Q: What does r²SCAN give for a neutral interstitial oxygen atom (Oᵢ) in ZrTiMo₂Si₄ (Pmm2) (32-atom cell, from the pure elements)?
A: The defect formation energy is -3.83 eV.

Q: What does rev-vdW-DF2 give for In6TeSeF14 (Cm)?
A: The energy of mixing from In3SeF7 and In3TeF7 in the P3m1 structure is 0.701 meV/atom.

Task: estimate the HSE06 result for a neutral interstitial hydrogen atom (Hᵢ) in Sc₄Pt₂AuAg (R3̄m) (32-atom cell).
Answer: density of states within about 0.4 eV of the Fermi level 0.482 states/eV per atom

Task: estimate the HSEsol result for a neutral Te vacancy (site 1 of 4) in Ti2WMoTe8 (P-6m2) (48-atom cell).
Answer: density of states within about 0.4 eV of the Fermi level 0.137 states/eV per atom

Task: estimate the r2SCAN+rVV10 result for BaAuNiSn₂(1 0 0) (P4/nmm) (9.4 Å film).
Answer: work function 3.73 eV

Task: estimate the OFR2 result for a neutral Zr interstitial in Hf2ZrS4Se2 (P-3m1) (36-atom cell, from the pure elements) (remark: doubtful: it includes the strain energy of another functional's geometry).
Answer: defect formation energy -1.80 eV

Q: What does PBEsol give for neutral germanium on the boron site (Ge_{B}) in Cr₅B₂Ge (I4/mcm) (32-atom cell)?
A: The density of states within about 0.4 eV of the Fermi level is 0.990 states/eV per atom.

Q: What does HISS give for Ti₂Ru(0 1 0) (Cmcm) (13.2 Å film) (remark: doubtful: it includes the strain energy of another functional's geometry)?
A: The surface energy is 2.95 J/m².

Task: estimate the rVV10 result for a neutral vacancy on the selenium sublattice (V_{Se}) (site 1 of 2) in NbWS₃Se (P3m1) (48-atom cell).
Answer: density of states within about 0.4 eV of the Fermi level 0.445 states/eV per atom

Q: What does HSE06 give for a phosphorus dopant on a bismuth site (P_{Bi}) in Pd₃AuBi₂Sb₆ (R3̄) (1 in 8) (remark: doubtful: it includes the strain energy of another functional's geometry)?
A: The substitution energy is 0.17 eV.

Task: estimate the LDA result for Bi2SeS3 (Cm) (remark: doubtful: it includes the strain energy of another functional's geometry).
Answer: energy of mixing from BiSe2 and BiS2 in the C2/m structure 1.218 meV/atom

Task: estimate the r²SCAN result for Ir₂CoPt (P4mm) (remark: doubtful).
Answer: net moment 0.41 μB per atom

Task: estimate the PBEsol result for Hf₃ZrRh₄Cu₄Zn₄ (I222).
Answer: density of states within about 0.4 eV of the Fermi level 0.553 states/eV per atom and energy of mixing from HfRhCuZn and ZrRhCuZn in the I-4m2 structure 0.056 meV/atom

Task: estimate the PBEsol result for Ca₂PtPd(1 1 0) (Fm3̄m) (9.7 Å film).
Answer: surface energy 0.87 J/m²

Task: estimate the HISS result for Cu₂GeSe₃(1 1 0) (Cmc2₁) (11.7 Å film) (remark: doubtful: it includes the strain energy of another functional's geometry).
Answer: surface energy 0.33 J/m²

Task: estimate the DD-r2SCANH result for Sc₂S₃ (Fddd).
Answer: calculated widest gap near the Fermi level 2.231 eV and calculated gap between filled and empty levels 2.231 eV
When Sc2S3 (Fddd) is measured, the band gap is 2.8 eV.